hydroxylated m-HfO2(-111) slab with 2.3 singly coordinated and 2.3 bridge-bonded OH groups per nm² of surface, surface Hf atom (bonded to 6 O, and to N of the adsorbate; 1.5 Å below the adsorbate-free surface's top heavy atom; one of 2 alike) beside intact adsorbed Mo(NtBu)2(NMe2)2, at a coverage of 0.57/nm² | PBEsol ΔSCF on r²SCAN+rVV10 geometries (remark: its lab check passed, but had no case like this; less sure for a transition metal in a compound) | core-level Hf 4f7/2 binding-energy shift (relative to the substrate's own line): -0.07 eV